First-principles data

pyrochlore Lu2Ti2O7 (Fd-3m), +1% uniaxial strain along [001]
functional: PET-OMAD-S+D3(BJ) (machine-learned potential)
energy relative to the unstrained cell: 1.144 meV/atom
uniaxial stress, positive in tension: 3.265 GPa

yttrium palladium phosphide YPdP (P6₃/mmc, #194), +2% biaxial strain parallel to (0001)
functional: HISS
energy relative to the unstrained cell: 14.69 meV/atom
mean in-plane stress, positive in tension: 6.085 GPa

vanadium gallium oxide V₃GaO₈ (Cm, #8), [010] axis strained uniaxially by -1.2%
functional: SevenNet-l3i5 (machine-learned potential)
energy relative to the unstrained cell: 0.893 meV/atom
uniaxial stress, positive in tension: -1.976 GPa

LiIrSe2 (R-3m), -3% biaxial strain in the (11-20) plane
functional: r²SCAN
energy relative to the unstrained cell: 13.03 meV/atom
mean in-plane stress, positive in tension: -3.904 GPa

KCuCl2 (R-3m), +2% biaxial strain in the (0001) plane
functional: GGA-PBEsol
energy relative to the unstrained cell: 0.620 meV/atom
mean in-plane stress, positive in tension: 0.185 GPa

Hf5ZrO6 (P-6), +4.5% shear strain between [1-100] and [0001]
functional: HSE
energy relative to the unstrained cell: 11.69 meV/atom
shear stress: 6.655 GPa

Be2CdZn2S5 (R3m), +3% biaxial strain in the (11-20) plane, other dimensions held
functional: MACE-MPA-0 (machine-learned potential)
energy relative to the unstrained cell: 17.39 meV/atom
mean in-plane stress, positive in tension: 4.560 GPa

3C-carborundum (F-43m, #216), -0.5% biaxial strain parallel to (111)
functional: WC
energy relative to the unstrained cell: 1.094 meV/atom
mean in-plane stress, positive in tension: -3.032 GPa

wurtzite GaP (P63mc), +1.6% uniaxial strain along [11-20], other dimensions held
functional: GGA-PBEsol
energy relative to the unstrained cell: 2.172 meV/atom
uniaxial stress, positive in tension: 2.478 GPa

intermetallic Ta₂ZnAl (Amm2, #38), +1% biaxial strain parallel to (001)
functional: PET-MAD-S 1.6 (machine-learned potential)
energy relative to the unstrained cell: 3.150 meV/atom
mean in-plane stress, positive in tension: 3.047 GPa

HgTe (mercury(II) telluride) (F-43m, #216), under uniaxial strain of +3% in the [111] direction, other dimensions fixed
functional: LDA
energy relative to the unstrained cell: 6.379 meV/atom
uniaxial stress, positive in tension: 2.223 GPa

MgSe₃Te₂Zn₄ (R3m, #160), -1% biaxial strain parallel to (0001)
functional: LDA
energy relative to the unstrained cell: 1.784 meV/atom
mean in-plane stress, positive in tension: -1.171 GPa

Sc2CH2 (P-3m1), -0.5% biaxial strain in the (0001) plane
functional: PET-OMat-S (machine-learned potential)
energy relative to the unstrained cell: 0.441 meV/atom
mean in-plane stress, positive in tension: -1.319 GPa

As₂Mg₂PSbSi₂ (C2, #5), +3% (001) biaxial strain, out-of-plane dimension fixed
functional: GGA-PBEsol
energy relative to the unstrained cell: 17.94 meV/atom
mean in-plane stress, positive in tension: 3.757 GPa

Cd₂Se₃Te₂Zn₃ (R3m, #160), +1% biaxial strain parallel to (11-20)
functional: Stillinger-Weber (force field)
energy relative to the unstrained cell: 1.711 meV/atom
mean in-plane stress, positive in tension: 1.013 GPa

B19 MoIr (Pmma), -3% uniaxial strain along [001]
functional: LDA
remark: doubtful
energy relative to the unstrained cell: 23.62 meV/atom

Ag3Cd2BiO6 (C2/m), -1% biaxial strain in the (010) plane
functional: MACE-MPA-0 (machine-learned potential)
energy relative to the unstrained cell: 1.694 meV/atom
mean in-plane stress, positive in tension: -1.629 GPa

ordered Mg₀.₇₅Zn₀.₂₅Te (P-43m, #215), +4.5% (111) biaxial strain, out-of-plane dimension fixed
functional: PET-OMAD-S (machine-learned potential)
energy relative to the unstrained cell: 32.47 meV/atom
mean in-plane stress, positive in tension: 3.295 GPa

Al₂As₃Ga₂Sb (C2, #5), -3% (001) biaxial strain, out-of-plane dimension fixed
functional: PET-OMAD-S+D3(BJ) (machine-learned potential)
energy relative to the unstrained cell: 21.79 meV/atom
mean in-plane stress, positive in tension: -5.279 GPa

monoclinic AlNbO4 (C2/m), -1% biaxial strain in the (001) plane
functional: r²SCAN
energy relative to the unstrained cell: 2.997 meV/atom
mean in-plane stress, positive in tension: -4.145 GPa

calcium copper oxide CaCuO₂ (P4/mmm, #123), [110] axis strained uniaxially by +1.5%
functional: PET-MAD-S 1.6 (machine-learned potential)
energy relative to the unstrained cell: 2.665 meV/atom
uniaxial stress, positive in tension: 4.913 GPa

α-GeSe (Pnma), +1% uniaxial strain along [010], other dimensions held
functional: r2SCAN+rVV10
energy relative to the unstrained cell: 0.647 meV/atom
uniaxial stress, positive in tension: 0.884 GPa

wurtzite gallium mononitride (P6₃mc, #186), [1-100] axis strained uniaxially by +2.4%
functional: r²SCAN
energy relative to the unstrained cell: 5.909 meV/atom
uniaxial stress, positive in tension: 7.147 GPa

CdSSeZn (Cm, #8), -1% biaxial strain parallel to (001)
functional: GGA-PBEsol
energy relative to the unstrained cell: 1.243 meV/atom
mean in-plane stress, positive in tension: -0.855 GPa

AlGaMgS₂SeTe (P1, #1), -1.6% biaxial strain parallel to (001)
functional: GGA-PBEsol
energy relative to the unstrained cell: 1.693 meV/atom
mean in-plane stress, positive in tension: -0.697 GPa

Ga3Al2N4P (Cm), -2% biaxial strain in the (010) plane
functional: r²SCAN
energy relative to the unstrained cell: 11.71 meV/atom
mean in-plane stress, positive in tension: -7.702 GPa

hafnium platinum silicide HfPtSi (F-43m, #216), [001] axis strained uniaxially by +2%
functional: r²SCAN
energy relative to the unstrained cell: 3.379 meV/atom
uniaxial stress, positive in tension: 2.917 GPa

B8 baria, [1-100] axis strained uniaxially by -1.2%
functional: r²SCAN
energy relative to the unstrained cell: 0.695 meV/atom
uniaxial stress, positive in tension: -0.897 GPa

MgGeN₂ (magnesium germanium nitride) (R-3m, #166), -1.5% biaxial strain parallel to (10-10)
functional: GGA-PBEsol
energy relative to the unstrained cell: 6.373 meV/atom
mean in-plane stress, positive in tension: -7.290 GPa

lanthanum nickel germanide La₂Ni₃Ge (P-6m2, #187), +0.5% biaxial strain parallel to (0001)
functional: MACE-MPA-0 (machine-learned potential)
energy relative to the unstrained cell: 0.411 meV/atom
mean in-plane stress, positive in tension: 0.647 GPa

ordered HgSe₀.₇₅S₀.₂₅ (Amm2, #38), [010] axis strained uniaxially by -4.5%
functional: AM05
energy relative to the unstrained cell: 6.212 meV/atom
uniaxial stress, positive in tension: -1.506 GPa

zinc-blende ZnS (F-43m, #216), under uniaxial strain of -3% in the [001] direction, other dimensions fixed
functional: PET-OMat-S (machine-learned potential)
energy relative to the unstrained cell: 5.517 meV/atom
uniaxial stress, positive in tension: -2.998 GPa